{"formula": "Cu3Ni", "sg": "Pm-3m", "xc": "GGA-PBE", "elastic stiffness constant C44 [GPa]": 83.60, "ν (Hill average)": 0.349, "polycrystalline P-wave velocity [km s⁻¹]": 5.008, "transverse acoustic velocity v_T in polycrystalline form [km s⁻¹]": 2.414, "elastic Debye temperature θ_D [K]": 356.4}